First-principles data

## slab model of the monoclinic HfO2 (-111) surface (P21/c, free-standing, 5 cation layers), 2 N substituted for 3 O, 1× per 44 Å² surface cell on each side
r²SCAN+rVV10 results
remark: the same calculation in HSE06 missed its lab check; the k-mesh can miss a band edge
ionisation energy (from the bulk band edge, mean of both faces): 6.93 eV